[LDA] strontium orthostannate (Sr₂SnO₄) [Cmce], Rh on the Sn site (Rh_Sn), 1/4 substitution: total spin moment per cell = 1 μB, largest atomic spin magnetic moment = 0.575 μB
[PBEsol] Na₂GaI₃ [C2/m], Se on the I site (Se_I) (site 1 of 2), 1/15 substitution: total spin moment per cell = 1 μB, largest atomic spin magnetic moment = 0.160 μB
[r²SCAN+rVV10] La2ZnTiO6 [P21/c], Cl substituting for O (site 3 of 3), 1 in 24: total spin moment per cell = 1 μB, largest atomic spin magnetic moment = 0.596 μB
[MS-PBEl] Ti₂AgAl₃ [R3̄m], neutral Al vacancy (V_Al), periodic cell with 24 atoms (remark: doubtful): total spin moment per cell = 8.888 μB, largest atomic spin magnetic moment = 0.872 μB
[r2SCAN] KNa₂SbCl₆ [R3], neutral Cl vacancy (V_Cl) (4-fold site), periodic cell with 30 atoms: total spin moment per cell = 1 μB, largest atomic spin magnetic moment = 0.358 μB
[HSE06] In₂Al₅P₄As₃ [R3m], neutral As vacancy (V_As) (site 1 of 3), periodic cell with 42 atoms (remark: doubtful): total spin moment per cell = 1 μB
[r2SCAN] strontium pyroantimonate weberite, N on the O site (N_O) (site 2 of 3), 1/28 substitution: total spin moment per cell = 1 μB, largest atomic spin magnetic moment = 0.720 μB
[r2SCAN] Ca₃AsP₂ [P6̄2m], neutral P vacancy (V_P), periodic cell with 36 atoms: total spin moment per cell = 1 μB, largest atomic spin magnetic moment = 0.055 μB
[r2SCAN] ordered Hg₀.₁₂₅Zn₀.₈₇₅S₀.₇₅Se₀.₂₅ [P3m1], neutral Zn vacancy (V_Zn) (site 6 of 7), periodic cell with 48 atoms (remark: doubtful: the moment doesn't fit the electron count, so bands are partly filled on this k-mesh): total spin moment per cell = 0.732 μB, largest atomic spin magnetic moment = 0.052 μB
[PBEsol] K2H2MnOF5 [P21/m], neutral O vacancy, 44-atom cell (remark: not the ground state): total spin moment per cell = 16 μB, largest atomic spin magnetic moment = 3.329 μB
[LDA] CuIn2Se3Cl [P1], neutral In vacancy (site 2 of 2), 35-atom cell: total spin moment per cell = 1 μB, largest atomic spin magnetic moment = 0.470 μB
[PBEsol] monoclinic zinc tungstate, Sc on the Zn site (Sc_Zn), 1/4 substitution (remark: doubtful: the moment doesn't fit the electron count, so bands are partly filled on this k-mesh): total spin moment per cell = 0.771 μB, largest atomic spin magnetic moment = 0.108 μB
[LAK] zinc-blende ZnS, Rh on the Zn site (Rh_Zn), dopant: Rh, 12.5%: total spin moment per cell = 3 μB, largest atomic spin magnetic moment = 1.870 μB
[r2SCAN] CuZn₃InS₅ [P1], Cl on the S site (Cl_S) (site 2 of 10), dopant: Cl, 5%: total spin moment per cell = 1 μB, largest atomic spin magnetic moment = 0.237 μB
[r2SCAN] BaAl₂S₂Se₂ [Cccm], neutral Li at an interstitial site (Liᵢ), periodic cell with 42 atoms: total spin moment per cell = 1 μB, largest atomic spin magnetic moment = 0.098 μB
[PBEsol] TiPtO4 [I41md], N substituting for O (next to 2 Pt and 1 Ti), 1 in 24: total spin moment per cell = 1 μB, largest atomic spin magnetic moment = 0.499 μB
[PBEsol+D3(BJ)] CdZn₅S₄Te₂ [P3m1], Bi on the Te site (Bi_Te) (site 1 of 2), 1/8 substitution (remark: doubtful: the moment doesn't fit the electron count, so bands are partly filled on this k-mesh): total spin moment per cell = 0.678 μB, largest atomic spin magnetic moment = 0.126 μB
[PBEsol] RhCo4Ga5 [P4/mmm], neutral Co vacancy (next to 6 Co and 8 Ga), 40-atom cell (remark: doubtful): total spin moment per cell = 2.571 μB
[r²SCAN+rVV10] MnCo₅Al₄ [P4/mmm], neutral Al vacancy (V_Al) (site 2 of 2), periodic cell with 40 atoms (remark: doubtful): total spin moment per cell = 18.16 μB
[optB88-vdW] HfVF₆ [Fm3̄m], Cl on the F site (Cl_F), dopant: Cl, 16.7%: total spin moment per cell = 3 μB, largest atomic spin magnetic moment = 2.687 μB
[r²SCAN+D3(BJ)-ATM] FrRuF₆ [R3̄m], neutral Cu at an interstitial site (Cuᵢ), periodic cell with 24 atoms: total spin moment per cell = 8 μB, largest atomic spin magnetic moment = 1.821 μB
[r²SCAN+rVV10] scheelite hafnium germanate, Li on the Ge site (Li_Ge), 1/8 substitution: total spin moment per cell = 3 μB, largest atomic spin magnetic moment = 0.518 μB
[PBEsol] Ruddlesden-Popper strontium orthotitanate [I4/mmm], Sc on the Sr site (Sc_Sr), 1/10 substitution (remark: doubtful): total spin moment per cell = 0.111 μB, largest atomic spin magnetic moment = 0.017 μB
[AM05] Ca₂BiSbO₆ [R3], Pb on the Bi site (Pb_Bi), 1/4 substitution: total spin moment per cell = 0.977 μB, largest atomic spin magnetic moment = 0.205 μB